DFT results

With rev-vdW-DF2, we obtain for Sc2Ge2Te5 [P-3m1] (-3.6% uniaxial strain along [0001], other dimensions held) (remark: doubtful) a conduction-band effective mass of 0.42 m0.

With GFN1-xTB (tight binding), we obtain for SnSi₄C₅ [P3m1] a conduction-band effective mass of 0.59 m0.

Calculations on Ga₈Se₇S [P3m1] (biaxially strained by -2.4% in the (0001) plane) with PBE+D3 yield a conduction-band effective mass of 0.51 m0.

With DFT (PBE), we obtain for HgCd4S4Se [I-4m2] a conduction-band effective mass of 0.09 m0.

With DFT (PBEsol), we obtain for ScYAl₂O₆ [I-42m] a conduction-band effective mass of 1.04 m0.

Calculations on BaSrHfTiO₆ [P4/nmm] ((001) plane strained biaxially by -2.25%, remaining dimensions unchanged) with r2SCAN meta-GGA (remark: doubtful) yield a conduction-band effective mass of 0.69 m0.

With DFT (PBEsol), we obtain for BaPbSn₂O₆ [P4/mmm] a conduction-band effective mass of 0.22 m0.

With DFT (PBE), we obtain for TaVO₅ [Cm] (remark: doubtful) a conduction-band effective mass of 2.82 m0.

With rev-vdW-DF2, we obtain for orthorhombic silicon diselenide [Ibam] (biaxially strained by -1.5% in the (100) plane) a conduction-band effective mass of 0.55 m0.

Calculations on Au₄Ga₄Se₆TeS [Amm2] with DFT (PBE) yield a conduction-band effective mass of 0.50 m0.

With DFT (PBEsol), we obtain for SnGeSi₂O₈ [P321] (P321 ordered phase, 100% dissimilar pairs) a conduction-band effective mass of 0.58 m0.

Calculations on yttrium tantalate [P2₁] (biaxially strained by +2% in the (001) plane) with DFT (PBEsol) yield a conduction-band effective mass of 1.32 m0.